Within DFT-r2SCAN, the Mo-Ni-Pd compound MoNi6Pd (space group P4/mmm) is found to have a nearest neighbours (Mo–Ni) of 2.50 Å, a nearest neighbours (Ni–Ni) of 2.50 Å and a nearest neighbours (Ni–Pd) of 2.54 Å. Within DFT-r2SCAN, the lanthanum palladium tin germanide La2Pd3Sn4Ge (space group P-4m2) is found to have a nearest neighbours (Pd–Sn) of 2.58 Å, a nearest neighbours (Sn–Ge) of 2.73 Å and a nearest neighbours (La–Pd) of 3.51 Å. Within DFT-r2SCAN, the lanthanum platinum arsenide LaPt2As2 (space group P4/nmm) is found to have a nearest neighbours (Pt–As) of 2.48 Å and a nearest neighbours (La–Pt) of 3.31 Å. Au2SbTe2 (space group P-3m1) was studied in r²SCAN+rVV10, where its nearest neighbours (Au–Te) equals 2.76 Å and its nearest neighbours (Au–Sb) equals 2.87 Å. Within DFT-r2SCAN, the calcium silver rhodium oxide CaAg3Rh4O12 (space group Im-3) is found to have a nearest neighbours (Rh–O) of 2.01 Å, a nearest neighbours (Ag–O) of 2.03 Å and a nearest neighbours (Ca–O) of 2.60 Å. Within DFT-r2SCAN, Li2HgSnF8 (space group Cmmm) is found to have a nearest neighbours (Li–F) of 1.95 Å, a nearest neighbours (Sn–F) of 1.95 Å and a nearest neighbours (Hg–F) of 2.07 Å. GaCuLaCaO5 (space group Cm) was studied in DFT-r2SCAN, where its nearest neighbours (Ga–O) equals 1.81 Å, its nearest neighbours (Cu–O) equals 1.91 Å, its nearest neighbours (Ca–O) equals 2.33 Å and its nearest neighbours (La–O) equals 2.43 Å. Within DFT-r2SCAN, BaMg2Si (space group P4/nmm) is found to have a nearest neighbours (Mg–Si) of 2.79 Å and a nearest neighbours (Ba–Si) of 3.44 Å. Within r²SCAN+U, Ni3TeO6 (space group R-3) is found to have a nearest neighbours (Te–O) of 1.93 Å and a nearest neighbours (Ni–O) of 2.02 Å. Within DFT-r2SCAN, the Ba-Mg-Al compound Ba4Mg3Al (space group P4/mmm) is found to have a nearest neighbours (Ba–Al) of 3.61 Å and a nearest neighbours (Ba–Mg) of 3.77 Å. LaAg5 (space group P6/mmm) was studied in DFT-r2SCAN, where its nearest neighbours (Ag–Ag) equals 2.80 Å and its nearest neighbours (La–Ag) equals 3.24 Å. Within r²SCAN+U+rVV10, the mercury titanium iodide HgTi2I6 (space group C2/m) is found to have a nearest neighbours (Ti–I) of 2.78 Å and a nearest neighbours (Hg–I) of 3.64 Å.